Calculated properties

r²SCAN+D4 run on ScHfPt2GeAs in P2_1/m finished: E_f = -1.07 eV/atom
r2SCAN meta-GGA run on LiZnGe3 in Pmc2_1 finished: E_f = -0.05 eV/atom
r2SCAN meta-GGA run on Fe6Zn in R-3 finished: E_f = 0.01 eV/atom
r2SCAN meta-GGA run on Li2CdGe3 in P3m1 finished: E_f = -0.14 eV/atom
r2SCAN meta-GGA run on LiFe2Ge in Pmmn finished: E_f = -0.06 eV/atom
r2SCAN meta-GGA run on MgGa2O2 in P-3m1 finished: E_f = -1.76 eV/atom
r2SCAN meta-GGA run on CsPbBi in Pnma finished: E_f = -0.38 eV/atom
r²SCAN+rVV10 run on HoGaBr6 in C2/c finished: E_f = -1.50 eV/atom
r²SCAN+rVV10 run on Cu2TiO3(SeO3) in C2/c finished: E_f = -1.55 eV/atom
r2SCAN meta-GGA run on Ag2BeF6 in P2/c finished: E_f = -1.98 eV/atom
r2SCAN meta-GGA run on La2ScN3 in P21/m finished: E_f = -1.66 eV/atom
r2SCAN meta-GGA run on BaMg2Te3 in C2/m finished: E_f = -1.32 eV/atom
r2SCAN meta-GGA run on Cr8B in P-4m2 finished: E_f = -0.09 eV/atom
r2SCAN meta-GGA run on Li5NbO4 in P1 finished: E_f = -2.12 eV/atom
r²SCAN+U run on Cu5MnSc6O13 in P-6m2 finished: E_f = -2.73 eV/atom
r2SCAN meta-GGA run on BaLa2O4 in P2/m finished: E_f = -3.25 eV/atom